Calculated properties

Task: estimate the LAK with a full core hole on r²SCAN geometries result for an O atom (neighbours Ga at 1.86 Å (which has 4 O), Ga at 1.89 Å (4 O), In at 2.17 Å (7 O); 3.36 Å from the defect) at an O vacancy (charge +2; the missing O was bonded to 1 Ga and 2 Zn; nearest metals Zn at 2.3 Å, Zn at 2.4 Å, Zn at 2.9 Å, Ga at 3.0 Å and Ga at 3.1 Å) in a-InGaZnO (In:Ga:Zn = 1:3:6) (1 eV smearing, energy calibration from the experimental ZnO peak position) (remark: not checked against measurements; a learned potential made the glass; includes a lasting rearrangement of the glass).
Answer: O K-edge σ_abs at peak 1 of 3 1.44 Mb, σ_abs at O K-edge peak 2 of 3 0.88 Mb and O K-edge XANES peak cross-section (peak 3 of 3) 0.39 Mb

Q: What does binary-encounter-Bethe (BEB) theory on G0W0 levels//ωB97X-D3(BJ) give for gaseous GaCl2(PH3) (name: dichloro(phosphine)gallium) (remark: not checked against measurements)?
A: The electron impact energy at maximum σ_ion is 65 eV.